Calculations on Ba2IrGa [P-3m1] with r²SCAN yield a volume of 31.7 Å³/atom.
With r²SCAN, we obtain for Cu4TiSe4 [P-43m] a volume of 19.7 Å³/atom.
Calculations on BiCl3 [Cmcm] with HSE06+D3 yield a calculated band gap of 3.76 eV.
With r²SCAN, we obtain for the (110) surface of MgNi2Ga [Fm-3m] (no spin) a work function of 4.30 eV.